sulvanite-type Cu3TaSe4 [P-43m], +2.4% uniaxial strain along [111]; PET-OMat-S (machine-learned potential); volume: 23.6 Å³/atom
orthorhombic TiSi2O6 [C222, No. 21], P = 6 GPa; HSE06; calculated smallest direct gap: 6.284 eV
NbRu [P4/mmm], +1% uniaxial strain along [110], other dimensions held; PBE (remark: without LO-TO splitting); highest zone-center phonon: 142 cm-1
zinc-blende copper(I) chloride [F-43m, No. 216], +1% strain applied along the [001] axis; RPBE; energy relative to the unstrained cell: 0.093 meV/atom; uniaxial stress, positive in tension: 0.165 GPa